| formula | space group | case | method | remark | result |
|---|---|---|---|---|---|
| MgCdZn2Te4 | I-4m2 | - | HSE06 | doubtful: it includes the strain energy of another functional's geometry | formation energy from the elements -0.44 eV per atom |
| FeCo3Pt | P21/m | (001) in-plane biaxial strain of -1.5% | PBEsol | - | electronic density of states near the Fermi level (within about 0.2 eV) 0.980 states/eV per atom; electron spin polarization in an energy window around EF -53.94 %; largest atomic spin magnetic moment 2.642 Bohr magnetons; E_strained − E_unstrained 5.683 meV/atom; average of the two in-plane principal stresses (tension taken as positive) -5.217 GPa |
| Mg2ScTiIr2Zn2 | P-4m2 | - | PBEsol | - | formation energy from the elements -0.46 eV per atom |
| aluminum titanate (Al2TiO5) | Pnnm | (010) in-plane biaxial strain of +1% | r2SCAN | - | atomic volume 11.8 Å3/atom |
| Cs2PdCdBr6 | I4/mmm | - | PBEsol | - | atomic volume 32.1 Å3/atom |
| C12H12O4 | C2/m | at p = 4.5 GPa | rVV10 | without LO-TO splitting | ω_max(Γ) 3180 cm-1 |
| Cr5Ge3C | P63/mcm | uniaxially strained by -3.6% along [0001], zero transverse strain | r2SCAN | - | total magnetic moment per atom 0.68 μ_B/atom |
| iron monosilicide (FeSi) | P21/c | +1.6% [100] uniaxial strain | r2SCAN+rVV10 | - | electronic density of states near the Fermi level (within about 0.2 eV) 0.520 states/eV per atom; electron spin polarization in an energy window around EF -82.40 %; largest atomic spin magnetic moment 1.122 Bohr magnetons |
| ordered Al0.2Sc0.8N | I4/m | - | PBEsol | - | formation energy from the elements -1.87 eV per atom |
| Ta2Ni | I4/mmm | - | vdW-DF-C09 | - | electronic density of states near the Fermi level (within about 0.2 eV) 0.938 states/eV per atom; mean carrier speed at the Fermi energy 3.885 10⁵ m/s |
| InTi4NiSe8 | F-43m | - | r2SCAN | doubtful | minimum optical phonon frequency ω_min at the Γ point (imaginary modes negative) -70.42 cm-1 |
| Pd2CoNiGe2 | P-4m2 | - | SG4 | - | electronic density of states near the Fermi level (within about 0.2 eV) 0.433 states/eV per atom |
| B2 NiMn | Pm-3m | +2% uniaxial strain along [001], other dimensions held | HSE06 | - | total magnetic moment per atom 2.50 μ_B/atom |
| In2GaAlP4 | R3m | (0001) in-plane biaxial strain of +0.8% | LAK | - | harmonic average of the effective mass of holes over crystal directions 0.299 m₀ |
| LiVPt2 | P4/mmm | - | MACE-MPA-0 (machine-learned potential) | - | elastic constant C44 77.31 GPa; Hill-averaged Poisson ratio 0.289; longitudinal wave velocity of the polycrystalline aggregate 4.039 km s⁻¹; isotropic aggregate VS 2.200 km s⁻¹; Debye temperature ΘD from the average sound velocity 303.8 K |
| CoNi3Si8 | Cmmm | +2.25% biaxial strain in the (010) plane | GFN1-xTB (tight binding) | - | atomic volume 14.7 Å3/atom |
| Hf4MgC2As | P-6m2 | - | SevenNet-l3i5 (machine-learned potential) | - | atomic volume 17.2 Å3/atom |
| BaY2O2 | I4/mmm | - | SCAN | doubtful: it includes the strain energy of another functional's geometry | formation energy from the elements -2.58 eV per atom |
| SrBi2S4 | R-3m | - | r2SCAN+D3(BJ) | - | mass density 5.684 g/cc; average nearest-neighbor distance 2.826 Å; a-axis length 4.089 Å; c-axis length 38.37 Å; average Sr-site bond length (6 nearest neighbors) 2.950 Å |
| PbHg3Te4 | Pm | - | HSE06 | doubtful: a label or description may not fit the structure that was computed | electronic density of states near the Fermi level (within about 0.4 eV) 0.170 states/eV per atom |
| Pb4SnS2Se3 | R-3m | +2% biaxial strain in the (0001) plane, other dimensions held | PBEsol | - | E_strained − E_unstrained 7.821 meV/atom; average of the two in-plane principal stresses (tension taken as positive) 2.291 GPa |
| Co2Cu7 | P-31m | - | EAM (force field) | - | minimum optical phonon frequency ω_min at the Γ point (imaginary modes negative) 93.16 cm-1 |
| Nb2WCo4Ag | Pmmm | - | PET-OMat-S (machine-learned potential) | - | atomic volume 13.8 Å3/atom |
| BaSiP2O8 | C2/m | - | r2SCAN+D3(BJ) | doubtful: it includes the strain energy of another functional's geometry | formation energy from the elements -2.78 eV per atom |
| CaMgAuSi2 | I-4m2 | - | LDA | - | atomic volume 18.4 Å3/atom |
| TiMn2S6 | C2/m | at 4 GPa | rev-vdW-DF2+SOC | - | total magnetic moment per atom 0.57 μ_B/atom |
| Co2PtNi | Amm2 | -1.5% biaxial strain in the (100) plane | r2SCAN | doubtful: the average over energy may be far from the value at the Fermi level itself, and can even change the other way | electronic density of states near the Fermi level (within about 0.2 eV) 0.803 states/eV per atom; electron spin polarization in an energy window around EF -66.17 % |
| MgLiCuGeSTe3 | P1 | - | evGW@r2SCAN | - | onset of the high-absorption region (α ≥ 10/μm) 2.229 eV; R(589 nm) 28.65 %; index of refraction n for 589 nm light 3.268; extinction coefficient at 589 nm 0.324; index of refraction n for 193 nm light 2.439; extinction coefficient at 193 nm 1.827 |
| Al2Ga3N3As2 | C2 | - | PBEsol | - | theoretical electronic band gap 1.04 eV |
| Pb2SnHg2Se5 | R3m | - | SevenNet-l3i5 (machine-learned potential) | - | formation energy from the elements -0.33 eV per atom |
| CrPt4NiP | P4/mmm | - | r2SCAN | - | mass density 15.18 g/cc; average nearest-neighbor distance 2.512 Å; a-axis length 3.885 Å; c-axis length 6.682 Å; average Ni-site bond length (12 nearest neighbors) 2.711 Å |
| Pb2CaNBi | P4/mmm | - | HSE06 | doubtful: it includes the strain energy of another functional's geometry | formation energy from the elements -0.08 eV per atom |